Within r2SCAN, a Ni2ZrGe2(100) slab [#139] (7.6 Å film) is found to have a workfunction of 4.56 eV. A (100)-oriented film of YPdBC (about 9 Å thick (on the ordered crystal's own axes), with Pt for the outermost Pd) was studied in AM05, where its workfunction equals 3.65 eV. a Zr3Ir2RhGa3(10-10) slab [#189] (6.2 Å film) was studied in HSE06, where its workfunction equals 3.68 eV. an InAl5(110) slab [#123] (10.4 Å film) was studied in LDA, where its workfunction equals 4.32 eV. a Rh2CoSn(100) slab [#139] (8.0 Å film) was studied in MS1, where its workfunction equals 4.64 eV. Within HSE06, the (001) surface of Ba2SnBi2 [Immm] (5.1 Å film) is found to have a workfunction of 1.86 eV. Within vdW-DF-cx, a (110)-oriented film of Zr4FeAg (about 9 Å thick, with Hf for the outermost Zr) is found to have a workfunction of 2.79 eV. Within r²SCAN+rVV10+SOC, a V2Mo5(001) slab [#12] (20.4 Å film) is found to have a workfunction of 3.82 eV. Within HSE12, a FeNi2(10-10) slab [#189] (5.9 Å film) (remark: doubtful: the cells may be in different spin or electronic states, so their differences needn't come from the stated change) is found to have a workfunction of 4.51 eV. A (111)-oriented film of Cu2P (about 12 Å thick, with Pd for the outermost Cu) was studied in HSE06, where its workfunction equals 4.55 eV. Within r2SCAN, a CaNbIr2Al(100) slab [#119] (4.1 Å film) is found to have a workfunction of 3.79 eV. Within PBEsol, the (100) surface of Ti2Pt3Zn [C2/m] (12.3 Å film) is found to have a workfunction of 4.19 eV. Within vdW-DF3-opt1, a Sc6N5(110) slab [#12] (13.6 Å film) is found to have a workfunction of 3.13 eV. The (101) surface of Ba5CaMg4 [P4/mmm] (12.6 Å film) was studied in PBEsol, where its workfunction equals 2.71 eV. Within r2SCAN, the (001) surface of rock-salt YSb [Fm-3m] (18.4 Å film) is found to have a workfunction of 4.14 eV. a MgY2Sc(110) slab [#99] (14.9 Å film) was studied in r2SCAN, where its workfunction equals 3.18 eV. A (110) film of Y2ZnIn (about 8 Å thick) was studied in PBEsol, where its workfunction equals 3.74 eV. an Y3Sn7(100) slab [#65] (8.7 Å film) was studied in MS0, where its workfunction equals 3.89 eV. a BaMg2AgSi(100) slab [#107] (9.1 Å film) was studied in HSEsol, where its workfunction equals 3.04 eV. Within PBEsol, a (11-20)-oriented film of PdAuCuSn2 (about 9 Å thick (on the ordered crystal's own axes), with Sb for the outermost Sn) is found to have a workfunction of 4.57 eV. a CoCu(10-11) slab [#166] (6.4 Å film) was studied in HISS, where its workfunction equals 4.45 eV. an YRuSi(100) slab [#129] (6.2 Å film) was studied in PBEsol, where its workfunction equals 3.82 eV. The (001) surface of Y2Pt6Si [C2/m] (11.7 Å film) was studied in PBEsol, where its workfunction equals 4.80 eV. Within r2SCAN, a (11-20)-oriented film of Ni2AgIn2 (about 9 Å thick, with Au for the outermost Ag) is found to have a workfunction of 4.46 eV. Within r²SCAN+rVV10, the (110) surface of Mg2NiCu [Fm-3m] (8.7 Å film) is found to have a workfunction of 3.97 eV. a Pd3AuSn2Sb6(0001) slab [#148] (3.8 Å film) was studied in r2SCAN, where its workfunction equals 4.71 eV. a ScHfCo2(110) slab [#123] (8.8 Å film) was studied in r2SCAN, where its workfunction equals 4.12 eV. an IrNi5Zn6(010) slab [#65] (12.2 Å film) was studied in PBEsol, where its workfunction equals 4.82 eV. a ScOsGe(10-10) slab [#189] (6.0 Å film) was studied in HSE06, where its workfunction equals 4.06 eV. an IrNi(100) slab [#141] (7.3 Å film) was studied in PBEsol, where its workfunction equals 5.40 eV. Within LDA, the (100) surface of Sc2Ti2Sn2O [I4/mmm] (10.3 Å film) is found to have a workfunction of 3.82 eV. The (100) surface of Sr2O5I [C2] (13.6 Å film) was studied in PBEsol, where its workfunction equals 3.93 eV.